We ran r²SCAN on CuAsO3 (C2/m) and found that its shear modulus is 47 GPa and its Young's modulus is 126 GPa. When Pb2PoS (P63/mmc) is calculated with r²SCAN, the shear modulus is 21 GPa and the Young's modulus is 55 GPa. We ran r2SCAN+rVV10 on monoclinic ZrP$_{2}$O$_{5}$F$_{4}$ (P2$_{1}$/m, No. 11) and found that its shear modulus is 11 GPa and its Young's modulus is 28 GPa. When titanium dioxide-II is calculated with r²SCAN, the shear modulus is 94 GPa and the Young's modulus is 247 GPa. Experiment gives TiO2 (P42/mnm) a Young's modulus of 284.2 GPa (density 4250 kg/m3, read from graph). Experiment gives TiO2 (phase not stated) a shear modulus of 111 GPa. We ran GGA-PBEsol on trigonal K$_{4}$InTi$_{4}$SbTe$_{8}$ (P3m1, No. 156) and found that its shear modulus is 18 GPa and its Young's modulus is 46 GPa. When tetragonal SrYCuFeO$_{5}$ (P4mm, No. 99) is calculated with r2SCAN+U, the shear modulus is 66 GPa and the Young's modulus is 169 GPa. When cubic MnPtGa (F$\bar{4}$3m, No. 216) is calculated with r²SCAN, the shear modulus is 29 GPa and the Young's modulus is 81 GPa. We ran r2SCAN+U on orthorhombic MnFe$_{3}$In$_{3}$GaO$_{12}$ (Cmcm, No. 63) and found that its shear modulus is 77 GPa and its Young's modulus is 203 GPa. When hexagonal Mn$_{2}$BiSb (P$\bar{6}$m2, No. 187) is calculated with r²SCAN, the shear modulus is 29 GPa and the Young's modulus is 73 GPa. We ran r2SCAN+rVV10 on monoclinic LaAsSe (C2/m, No. 12) and found that its shear modulus is 41 GPa and its Young's modulus is 101 GPa. We ran r2SCAN+U on monoclinic CdFe$_{2}$Mo$_{2}$O$_{10}$ (P2$_{1}$/c, No. 14) and found that its shear modulus is 40 GPa and its Young's modulus is 104 GPa. When Ti2B2O7 (C2/m) is calculated with r²SCAN, the shear modulus is 122 GPa and the Young's modulus is 313 GPa. When tetragonal ordered Hg$_{0.5}$Zn$_{0.5}$Se (I$\bar{4}$2d, No. 122) is calculated with r²SCAN, the shear modulus is 21 GPa and the Young's modulus is 56 GPa. We ran r²SCAN on Mn2Pd2ZnAl (P4/mmm) and found that its shear modulus is 50 GPa and its Young's modulus is 133 GPa. We ran r²SCAN on orthorhombic HfTi$_{2}$Cr$_{3}$Ge$_{3}$ (Amm2, No. 38) and found that its shear modulus is 90 GPa and its Young's modulus is 217 GPa. When orthorhombic ferric oxide (Fe$_{2}$O$_{3}$) (Cmc2$_{1}$, No. 36) is calculated with r2SCAN+U, the shear modulus is 22 GPa and the Young's modulus is 60 GPa. In the lab, Fe2O3 (hematite, R-3c) shows a shear modulus of 91 GPa (298 K, isotropic average) and a Young's modulus of 200 GPa (approximate). We ran GGA-PBEsol on La4NiHfTiN7 (P42mc) and found that its shear modulus is 49 GPa and its Young's modulus is 131 GPa. We ran r²SCAN on RbCr8O16 (P4/n) and found that its shear modulus is 64 GPa and its Young's modulus is 168 GPa. When CoNi3 (Pmma) is calculated with r²SCAN, the shear modulus is 93 GPa and the Young's modulus is 245 GPa. We ran r2SCAN+U+rVV10 on orthorhombic Sr$_{3}$Co$_{2}$O$_{5}$Br$_{2}$ (Ccce, No. 68) and found that its shear modulus is 36 GPa and its Young's modulus is 89 GPa. When cubic Mn$_{3}$TiTe$_{4}$ (P$\bar{4}$3m, No. 215) is calculated with r²SCAN, the shear modulus is 10 GPa and the Young's modulus is 29 GPa. When hexagonal Zr$_{6}$MnSb$_{2}$ (P$\bar{6}$2m, No. 189) is calculated with r²SCAN, the shear modulus is 57 GPa and the Young's modulus is 146 GPa. We ran r2SCAN+U on tetragonal BiCoO3 (P4mm) and found that its shear modulus is 39 GPa and its Young's modulus is 102 GPa. We ran r2SCAN+U on tetragonal CoTi$_{2}$O$_{4}$ (I4$_{1}$/a, No. 88) and found that its shear modulus is 49 GPa and its Young's modulus is 135 GPa.